With PBEsol + Landauer transport, we obtain for the (40-45) twin interface in WC-type TaN (remark: the same calculation in r2SCAN missed its lab check on pure metals' clean boundaries; a lower structure may exist; sensitive to the cell, as the crystal has few channels) a specific resistance of 56.4 fΩ m², a mean electron reflection probability of 68.8 % and a Landauer conductance per area of 0.01219 ×10¹⁵ S/m².
Calculations on the Σ59 (553)[1-10] symmetric tilt grain boundary in CsCl-type IrAl with LAK + Landauer transport (remark: the same calculation in r2SCAN missed its lab check on pure metals' clean boundaries; may not be converged) yield a specific resistance of 11.3 fΩ m², a mean electron reflection probability of 76.1 % and a Landauer conductance per area of 0.06728 ×10¹⁵ S/m².
With PBEsol + SOC + Landauer transport, we obtain for the Σ3 (110) twist grain boundary in rock-salt TaC (remark: the same calculation in r2SCAN missed its lab check on pure metals' clean boundaries) a specific resistance of 1.48 fΩ m², a mean electron reflection probability of 61.4 % and a Landauer conductance per area of 0.4140 ×10¹⁵ S/m².
With LDA + Landauer transport, we obtain for the face-centred cubic Rh(111) / F / face-centred cubic Rh(111) stack with F at 3.6 × 10¹⁴ cm⁻² (stacking from bottom to top, close-packed rows parallel, leads aligned) (remark: the same calculation in r2SCAN missed its lab check on sharp joins of pure metals; an idealized interface; its magnetic state is unsure) a specific resistance of 0.166 fΩ m², a mean electron reflection probability of 26.5 % and a Landauer conductance per area of 1.595 ×10¹⁵ S/m².
With r²SCAN + Landauer transport, we obtain for the Σ37 (743)[-111] symmetric tilt grain boundary in bcc Nb (remark: this method missed its lab check; may depend on the cell's size) a specific resistance of 0.552 fΩ m², a mean electron reflection probability of 51.0 % and a Landauer conductance per area of 0.9229 ×10¹⁵ S/m².
With PBEsol + Landauer transport, we obtain for the bcc W(110)/S/bcc W(110) junction with 12.3 S atoms per nm² (listed in order from bottom to top, close-packed rows aligned in plane) (remark: the same calculation in r2SCAN missed its lab check on sharp joins of pure metals; an idealized interface) a specific resistance of 30.4 fΩ m², a mean electron reflection probability of 96.4 % and a Landauer conductance per area of 0.03174 ×10¹⁵ S/m².
Calculations on the (10-19)[1-210] symmetric tilt GB in hcp Ru with PBEsol + Landauer transport (remark: the same calculation in r2SCAN missed its lab check) yield a specific resistance of 0.717 fΩ m², a mean electron reflection probability of 55.0 % and a Landauer conductance per area of 0.7671 ×10¹⁵ S/m².
With LAK + Landauer transport, we obtain for the (0001)/(111)-oriented Re(hcp)/Cu(fcc) interface (written bottom/top, 13:16 surface unit cells matched, mismatch strain up to 0.8%, each crystal twisted by 14° from the previous one (close-packed rows)) (remark: the same calculation in r2SCAN missed its lab check; an idealized interface) a specific resistance of 1.62 fΩ m², a mean electron reflection probability (incident from the lower Re) of 71.1 %, a mean electron reflection probability (incident from the upper Cu) of 62.9 % and a Landauer conductance per area of 0.4131 ×10¹⁵ S/m².
With PBEsol + Landauer transport, we obtain for the fcc-Cu(111)/CsCl-structured IrAl(110) heterointerface (written bottom/top, 12:5 surface unit cells matched, mismatch strain up to 1.7%, each crystal twisted by 5° from the previous one (close-packed rows)) (remark: the same calculation in r2SCAN missed its lab check on sharp joins of pure metals; an idealized interface) a specific resistance of 4.75 fΩ m², a mean electron reflection probability (incident from the lower Cu) of 86.8 %, a mean electron reflection probability (incident from the upper IrAl) of 53.9 % and a Landauer conductance per area of 0.1481 ×10¹⁵ S/m².
With PBEsol + SOC + Landauer transport, we obtain for the bcc W(110) / 1 atomic plane of rock-salt TiN(001) / bcc W(110) junction (bottom-up layer order, 15:12:15 surface meshes in the common cell, largest strain 2.2%, in-plane misorientation of close-packed rows 8° between layers 1 and 2 and 8° between layers 2 and 3) (remark: the same calculation in r2SCAN missed its lab check on sharp joins of pure metals; an idealized interface; a layer is distorted or partly rebuilt; a lower structure may exist) a specific resistance of 2.12 fΩ m², a mean electron reflection probability of 61.4 % and a Landauer conductance per area of 0.2893 ×10¹⁵ S/m².
Calculations on the BCC W(110)/FCC Cu(111) contact with 7 × 10¹⁴ atoms/cm² of interfacial carbon (written bottom/top, 14:18 surface unit cells matched, mismatch strain up to 1.3%, each crystal twisted by 6° from the previous one (close-packed rows)) with r²SCAN + Landauer transport (remark: this method missed its lab check on sharp joins of pure metals; an idealized interface; a lower structure may exist) yield a specific resistance of 1.55 fΩ m², a mean electron reflection probability (incident from the lower W) of 52.6 %, a mean electron reflection probability (incident from the upper Cu) of 65.8 % and a Landauer conductance per area of 0.3819 ×10¹⁵ S/m².
Calculations on the symmetric tilt grain boundary (221)[1-10] of C11b-type WSi2 with r²SCAN + Landauer transport (remark: this method missed its lab check on pure metals' clean boundaries; sensitive to the cell, as the crystal has few channels) yield a specific resistance of 18.1 fΩ m², a mean electron reflection probability of 70.9 % and a Landauer conductance per area of 0.03926 ×10¹⁵ S/m².